ZrWS2Te2 in No. 156 | r2SCAN+rVV10 | atomic volume: 23.9 Å³/atom
ordered K0.6Li0.4I in No. 44 | r2SCAN | atomic volume: 39.9 Å³/atom
AlGaS2F2 in Pm | HSE06+D3 | frequency of the highest optical mode at Γ in the computed cell: 832.0 cm⁻¹ | formation energy referenced to the P3m1 phases of GaSF and AlSF: 0.280 meV/atom
K2AlGaTe4 in No. 121 | r2SCAN+D3(BJ)-ATM | εs: 9.3
Ga5NAs4 in No. 82 | r2SCAN (remark: without LO-TO splitting) | ω_max(Γ): 522 cm⁻¹
HfTiBS in No. 160 | LDA | atomic volume: 13.8 Å³/atom
Sc3Pt2 in P-3m1 | HSE06 (remark: doubtful: it includes the strain energy of another functional's geometry) | E_form: -1.23 eV atom⁻¹
Sr4O3F2 in C2/m | HLE17 | CBM effective mass: 0.55 m_e